{"compound": "PbTi2O6", "space_group": "Pbcn, orthorhombic", "system": "neutral O vacancy, under oxygen-rich conditions", "method": "HSE", "E_f [eV]": 1.28}
{"compound": "K2TeSe3", "space_group": "P2_1/c, monoclinic", "system": "neutral Se vacancy, under selenium-rich conditions", "method": "r2SCAN+rVV10", "E_f [eV]": 0.88}
{"compound": "Fe6Ga2Al", "space_group": "C2/m, monoclinic", "system": "neutral Fe vacancy, under iron-rich conditions", "method": "r²SCAN", "E_f [eV]": 1.13}
{"compound": "CdZn4Se5", "space_group": "I-4m2, tetragonal", "system": "neutral Se vacancy, under selenium-rich conditions", "method": "r2SCAN+rVV10", "E_f [eV]": 2.96}